1. monoclinic TiW$_{2}$O$_{6}$ in P2$_{1}$/c: r2SCAN crystallographic density D$_{x}$ 8.64 g/cm^3, energy relative to competing phases 30 meV per atom, E$_{coh}$ per atom 6.67 eV atom⁻¹, DOS at the Fermi level 0.19 per eV per atom
2. monoclinic Mg$_{2}$Sc$_{2}$Se$_{5}$ in P2/m: r2SCAN+rVV10 crystallographic density D$_{x}$ 4.42 g/cm^3, energy relative to competing phases 6 meV per atom, E$_{coh}$ per atom 4.59 eV atom⁻¹
3. NbSn2 in C2/m, no spin: r2SCAN crystallographic density D$_{x}$ 8.03 g/cm^3, E$_{coh}$ per atom 4.38 eV atom⁻¹, DOS at the Fermi level 0.531 per eV per atom [experiment: NbSn2 (Fddd): density = 8.08 g/cm³]
4. tetragonal Ta$_{6}$GeBi in P4/mmm: r2SCAN crystallographic density D$_{x}$ 15.44 g/cm^3, energy relative to competing phases 197 meV per atom, E$_{coh}$ per atom 6.71 eV atom⁻¹, DOS at the Fermi level 0.43 per eV per atom